{"formula": "MgZrPdAg", "sg": "F-43m", "case": "(110) surface, 13.9 Å film", "xc": "r2SCAN+SOC", "work function [eV]": 3.83}
{"formula": "In3GaAl2N6", "sg": "R3", "case": "neutral indium vacancy (V_In), 24-atom cell", "xc": "r²SCAN", "net spin moment of the cell [μB]": 3, "largest spin moment on one atom [μB]": 0.610}
{"formula": "SrPt2As2", "sg": "P21/c", "case": "(010) surface, 4.5 Å film", "xc": "r²SCAN", "work function [eV]": 3.44}
{"formula": "Ca2Cu2AsSb", "sg": "P-6m2", "case": "(11-20) surface, 6.4 Å film", "xc": "r2SCAN+rVV10", "electron affinity [eV]": 3.74}
{"formula": "B2 ThSe", "case": "(110) slab, 20.4 Å film", "xc": "TASK", "density of states within about 0.2 eV of the Fermi level [states/eV per atom]": 0.569}
{"formula": "Zr4RhGe", "sg": "I422", "case": "(100) slab, 6.5 Å film", "xc": "r²SCAN", "density of states within about 0.2 eV of the Fermi level [states/eV per atom]": 1.024}
{"formula": "La4Ru4SnGeSi2", "sg": "I4mm", "xc": "r²SCAN", "volume [Å³ per atom]": 22.7}
{"formula": "La2Pd4Sb3As", "sg": "P-4m2", "case": "neutral antisite palladium on the antimony sublattice (Pd_Sb) (5-fold site), 30-atom cell, from the pure elements", "xc": "BEEF-vdW", "remark": "doubtful: it includes the strain energy of another functional's geometry", "formation energy [eV]": 1.81}
{"formula": "MgNi2Sb", "sg": "Fm-3m", "case": "(110) surface, 6.5 Å film", "xc": "PBEsol", "density of states within about 0.2 eV of the Fermi level [states/eV per atom]": 0.711}
{"formula": "Ba2AuSe", "sg": "Cmcm", "case": "(001) surface, 11.8 Å film", "xc": "PBEsol", "work function [eV]": 2.30}
{"formula": "In2S2Se", "sg": "R-3m", "case": "sheet, 2 layers", "xc": "rVV10", "remark": "doubtful: the cells may differ in a second way, such as a distortion that only some of them made, so their differences needn't come from the stated change", "cleavage energy [J/m²]": 0.30}
{"formula": "Ge4S2SeTe", "sg": "R3m", "xc": "HSE06", "volume [Å³ per atom]": 23.1}
{"formula": "Co3Cu3Te8", "sg": "R-3m", "case": "neutral Cu-on-Te antisite (next to 2 Co and 2 Cu), 28-atom cell, from the pure elements", "xc": "MS-B86bl", "remark": "doubtful: it includes the strain energy of another functional's geometry", "formation energy [eV]": 2.24}
{"formula": "SnSi3", "sg": "C2/m", "case": "neutral tin interstitial (Sn_i), 32-atom cell, Si-rich", "xc": "PET-OMat-S (machine-learned potential)", "formation energy [eV]": 1.39}
{"formula": "HfSeH2", "sg": "R3m", "case": "antimony at the selenium position (Sb_Se), 1 in 16", "xc": "HSE06", "remark": "doubtful: it includes the strain energy of another functional's geometry", "substitution energy [eV]": 2.89}
{"formula": "Ti2NbIn", "sg": "Fm-3m", "case": "(110) slab, 4.6 Å film", "xc": "HSE06", "remark": "doubtful: it includes the strain energy of another functional's geometry", "surface energy [J/m²]": 1.80}
{"formula": "Zn7Al", "sg": "P-6m2", "case": "mercury at the zinc position (Hg_Zn) (site 3 of 3), 1 in 21", "xc": "r²SCAN", "substitution energy [eV]": 0.15}
{"formula": "BaAg2SiSe2Te2", "sg": "C2", "xc": "HSE06", "electron effective mass [electron masses]": 0.42}
{"formula": "AlF3", "sg": "Pm-3m", "case": "neutral aluminum interstitial (Al_i), 64-atom cell", "xc": "HSE06", "calculated widest gap near the Fermi level [eV]": 5.204, "calculated gap between filled and empty levels [eV]": 0.000, "measured": "undoped AlF3 (R-3c): band gap = 11.0 eV (approximate value)"}
{"formula": "Nb2VW", "sg": "P4/mmm", "case": "neutral Nb vacancy, 32-atom cell", "xc": "r²SCAN", "remark": "not the ground state; doubtful", "mean outward shift of the defect site's first shell of neighbours [Å]": -0.072, "largest shift of a host atom [Å]": 0.095}
{"formula": "MnFe3PtPd", "sg": "Pmm2", "case": "(110) surface, 4.3 Å film", "xc": "HSE06", "remark": "doubtful", "work function [eV]": 4.26}
{"formula": "CdHg2Zn2Te5", "sg": "C2", "case": "(100) surface, 15.0 Å film", "xc": "AM05", "electron affinity [eV]": 4.24}
{"formula": "Ta5Te2", "case": "antimony at the tantalum position (Sb_Ta) (next to 13 Ta and 1 Te) in a sheet, 1 in 20", "xc": "r2SCAN+SOC", "remark": "doubtful: it includes the strain energy of another functional's geometry", "substitution energy [eV]": 0.69}
{"formula": "NdTe", "case": "(001) surface slab, about 10 Å thick, with Mn for the outermost Nd", "xc": "r²SCAN", "magnetic moment [μB per atom]": 2.30}